DFT results

| Formula | Space group | Case | Method | Remark | Result |
|---|---|---|---|---|---|
| monoclinic ordered TiS0.75Se0.75Te0.5 | #6 | on the lattice of Mo4S3Se3Te2 | PBE+D3(BJ) | doubtful | density of states within about 0.4 eV of the Fermi level 0.635 states/eV per atom |
| hexagonal VTi6SiC4 | #187 | +3% biaxial strain in the (10-10) plane, other dimensions held | SCAN | - | density of states within about 0.4 eV of the Fermi level 0.459 states/eV per atom; spin polarisation near the Fermi level 11.20 %; largest spin moment on one atom 1.693 μB |
| C14 Os2Zr | - | at 4.5 GPa | r2SCAN | - | density of states within about 0.4 eV of the Fermi level 0.835 states/eV per atom |
| orthorhombic Pt2Fe9Ge | #65 | -1.5% uniaxial strain along [100] | PBE | - | density of states within about 0.4 eV of the Fermi level 0.965 states/eV per atom; spin polarisation near the Fermi level -39.40 %; largest spin moment on one atom 2.642 μB; energy relative to the unstrained cell 1.601 meV/atom; uniaxial stress, positive in tension -2.772 GPa |
| IrMn | C2/m | - | PBEsol | - | density of states within about 0.4 eV of the Fermi level 0.920 states/eV per atom; largest spin moment on one atom 2.580 μB |
| NbTi3Si8 | Pmm2 | -1% uniaxial strain along [100] | PBE | doubtful: the average over energy may be far from the value at the Fermi level itself, and can even change the other way | density of states within about 0.4 eV of the Fermi level 0.325 states/eV per atom |
| orthorhombic CuAgO4 | #74 | +2% uniaxial strain along [010], other dimensions held | PBE | - | density of states within about 0.4 eV of the Fermi level 0.720 states/eV per atom; spin polarisation near the Fermi level -3.17 %; largest spin moment on one atom 0.065 μB; energy relative to the unstrained cell 1.807 meV/atom; uniaxial stress, positive in tension 2.395 GPa |
| hexagonal Mo3TaS8 | #187 | - | LDA | - | density of states within about 0.4 eV of the Fermi level 0.186 states/eV per atom |
| orthorhombic Co7Pt2Fe2Mn | #25 | - | BLYP | - | density of states within about 0.4 eV of the Fermi level 1.154 states/eV per atom; spin polarisation near the Fermi level -44.37 %; largest spin moment on one atom 3.291 μB |
| GaAlBP3 | P63mc | - | r2SCAN+D3(BJ) | - | density of states within about 0.4 eV of the Fermi level 0.314 states/eV per atom |
| trigonal Al2W3Ta3C4 | #164 | - | LAK | - | density of states within about 0.4 eV of the Fermi level 0.449 states/eV per atom |
| monoclinic ordered Hf0.5Ti0.5NbO4 | #6 | - | AM05 | - | density of states within about 0.4 eV of the Fermi level 0.448 states/eV per atom |